Computed values

* AgTi₄Zn, (110)-oriented film, roughly 8 angstroms thick: r2SCAN (remark: doubtful: the cells may be in different spin or electronic states, so their differences needn't come from the stated change) work function φ 4.23 eV